Computed values

| Formula | Space group | Method | Result | experimental value |
|---|---|---|---|---|
| Zn2LuPS2 | P6_3mc, hexagonal | r2SCAN+rVV10 | net magnetic moment μ 0.00 μ_B/atom | - |
| ilmenite-type sodium niobate | R-3, rhombohedral | hybrid DFT (HSE06) | HSE06 bulk modulus 85 GPa; shear modulus (HSE06) 42 GPa; elastic modulus E at the HSE06 level 108 GPa | NaNbO3 (Pbcm): bulk modulus 157.5 GPa (298 K) |
| Sc2CuKSe4 | R3m, rhombohedral | mBJ | calculated mBJ band gap indirectness (E_dir − E_g) 0.29 eV | - |
| HfZnO3 | R3c, rhombohedral | DFT (r2SCAN) | volume per atom 11.5 A^3/atom | - |